PH3 adsorbed on Rh(100) by RPBE//rev-vdW-DF2 (remark: the same calculation in rev-vdW-DF2 missed its lab check on binding energies) => harmonic Gibbs free energy of adsorption at 10 Pa and 200 °C -0.05 eV, harmonic Gibbs free energy of adsorption at 10 Pa and 300 °C 0.16 eV, harmonic Gibbs free energy of adsorption at 10 Pa and 400 °C 0.38 eV
zinc-blende ZnS in F-43m, Ag on Zn's site next to a vacancy of Zn, in its lowest form at each charge by hybrid DFT (HSE06) (remark: the pair may not be bound; not checked against measurements) => lowest principal value of the elastic dipole tensor for q = -3, EF = E_VBM (positive = expansive) 0.4 eV, intermediate principal value of the force dipole tensor (elastic dipole, positive for dilation of the crystal) in the -3 charge state, EF at the valence band top 1.0 eV, elastic dipole tensor, max. principal value (q = -3, EF at VBM, > 0 for expansion) 1.5 eV
non-crystalline Ga-Zn oxide of metal composition Ga:Zn = 5:1, O atom (bonded to 3 Ga; 3.09 Å from the defect) at an O vacancy with one H 2.4 Å away (charge -1; as H on metal; the missing O was bonded to 3 Ga; the metals nearest to the vacant site are Ga at 1.5 Å, Ga at 1.7 Å, Ga at 2.1 Å, Ga at 3.1 Å and Zn at 3.4 Å) by DFT (r2SCAN) (remark: such values missed their lab check; a learned potential made the glass; metals trap two of the electrons) => ¹⁷O quadrupole coupling C_Q (eQV_zz/h) 3.62 MHz, electric field gradient asymmetry parameter 0.51
reaction 2 AlH3(N(CH3)3)(g) + 2 WOCl4(g) → W(s) + WO2Cl2(g) + 2 AlCl3(g) + 2 N(CH3)3(g) + 3 H2(g) by optB88-vdW//rev-vdW-DF2 (remark: this method missed its lab check, putting depositions too far uphill) => reaction energy (electronic) -3.84 eV, thermodynamic driving force as ΔG of reaction at 200 °C, each gas at 1 bar -6.51 eV, thermodynamic driving force as ΔG of reaction at 300 °C, each gas at 1 bar -7.03 eV, thermodynamic driving force as ΔG of reaction at 400 °C, each gas at 1 bar -7.55 eV